DFT results

tetragonal Sc2Ni11AuIn2 in I4/mmm
functional: PET-OMat-S (machine-learned potential)
Voigt–Reuss–Hill shear modulus: 60.67 GPa
isotropic Young's modulus in the Voigt–Reuss–Hill (VRH) scheme: 160.2 GPa
elastic tensor component C11: 236.4 GPa
elastic tensor component C12: 81.67 GPa
elastic tensor component C13: 128.8 GPa
elastic tensor component C33: 187.7 GPa

orthorhombic Ca3CrN3 in Cmcm
functional: PBEsol+DMFT
largest long-lived d-shell local moment in the paramagnetic state: 0.857 μB
instantaneous d-shell moment (maximum over sites): 1.830 μB
mass enhancement factor: 2.760